formula, space group, system, method, remark, result
CdIn2SiO6, R3, +0.75% biaxial strain in the (0001) plane, DFT (PBEsol), -, ΔE vs. the undeformed cell 1.523 meV/atom; avg. in-plane stress (+ = tension) 2.830 GPa
WN2 (tungsten dinitride), Fd-3m, +1.2% biaxial strain parallel to (001), DFT-LDA, -, ΔE vs. the undeformed cell 2.165 meV/atom; avg. in-plane stress (+ = tension) 1.273 GPa
ordered LiTlS0.5Te1.5, C2, -0.5% biaxial strain parallel to (001), MACE-MPA-0 (machine-learned potential), -, ΔE vs. the undeformed cell 0.170 meV/atom; avg. in-plane stress (+ = tension) -0.172 GPa
BaGaAlSe4, P4/nbm, "biaxially strained by +1.5% in the (001) plane, cell otherwise fixed", DFT (PBEsol), -, ΔE vs. the undeformed cell 2.061 meV/atom; avg. in-plane stress (+ = tension) 0.927 GPa
chalcopyrite zinc germanium diarsenide, I-42d, -3% [100] uniaxial strain, PBEsol+D3(BJ), -, ΔE vs. the undeformed cell 4.425 meV/atom; longitudinal stress in uniaxial tension (+) or compression (−) -2.076 GPa
Ga2TeSe, R3m, "+3% biaxial strain in the (0001) plane, other dimensions held", rev-vdW-DF2, -, ΔE vs. the undeformed cell 12.55 meV/atom; avg. in-plane stress (+ = tension) 2.501 GPa
Mg7S2Se3Te2, R3m, +2% biaxial strain in the (0001) plane, vdW-DF-cx, -, ΔE vs. the undeformed cell 5.176 meV/atom; avg. in-plane stress (+ = tension) 1.518 GPa
La5Ag, P4/mmm, +1% biaxial strain parallel to (110), PET-OMat-S (machine-learned potential), -, ΔE vs. the undeformed cell 0.948 meV/atom; avg. in-plane stress (+ = tension) 0.443 GPa
CrB-type tantalum monoboride, -, "biaxially strained by +1.6% in the (001) plane, cell otherwise fixed", MACE-MPA-0 (machine-learned potential), -, ΔE vs. the undeformed cell 14.63 meV/atom; avg. in-plane stress (+ = tension) 12.33 GPa
hexagonal MnCoGe, P6_3/mmc, +1.5% [11-20] uniaxial strain, SevenNet-0 (machine-learned potential), -, ΔE vs. the undeformed cell 1.572 meV/atom; longitudinal stress in uniaxial tension (+) or compression (−) 2.724 GPa
ordered CdSnP1.5Sb0.5, C2, +3% biaxial strain parallel to (010), r2SCAN meta-GGA, -, ΔE vs. the undeformed cell 11.33 meV/atom; avg. in-plane stress (+ = tension) 2.122 GPa
Cd2HgS2Te, Imm2, -1.5% biaxial strain parallel to (010), r2SCAN meta-GGA, -, ΔE vs. the undeformed cell 3.190 meV/atom; avg. in-plane stress (+ = tension) -1.193 GPa
InB3N4, P-43m, "biaxially strained by +2% in the (111) plane, cell otherwise fixed", DFT (PBEsol), -, ΔE vs. the undeformed cell 11.99 meV/atom; avg. in-plane stress (+ = tension) 12.02 GPa
SrSnV2O8, P-3m1, -4.5% biaxial strain parallel to (11-20), r2SCAN meta-GGA, -, ΔE vs. the undeformed cell 24.43 meV/atom; avg. in-plane stress (+ = tension) -5.699 GPa
α-stannous sulfide, Pnma, +2.4% biaxial strain parallel to (010), vdW-DF-cx, doubtful: it relaxed to a cell whose proportions differ from the given one's by over 8%, ΔE vs. the undeformed cell 4.807 meV/atom; avg. in-plane stress (+ = tension) 1.298 GPa
Li3N (trilithium nitride), Pm-3m, +1% [001] uniaxial strain, WC, -, ΔE vs. the undeformed cell 0.489 meV/atom; longitudinal stress in uniaxial tension (+) or compression (−) 1.044 GPa